Compound & Space group & Theory & Electronic specific heat coefficient γ calculated with r2SCAN [mJ/(mol K²)] \\
\hline
Tb3ReB7 & Cmcm & r2SCAN with the coupling to phonons & 13.85 \\
Ag3Hg & P63/mmc & r2SCAN with the coupling to phonons & 3.15 \\
InPd$_5$P & P4/mmm & r2SCAN with the coupling to phonons & 2.78 \\
Sc$_5$SbTe$_4$ & I4/m & r2SCAN with the coupling to phonons & 26.49 \\
Cr$_2$V$_3$B$_6$ & Cmmm & r2SCAN with the coupling to phonons & 17.55 \\
Ni$_3$LaSi$_2$ & P6$_3$/mmc & r2SCAN with the coupling to phonons & 12.85 \\
Pd$_5$Si$_2$ & C2/c & r2SCAN with the coupling to phonons & 7.14 \\
WCoB & Pnma & r2SCAN with the coupling to phonons & 1.39 \\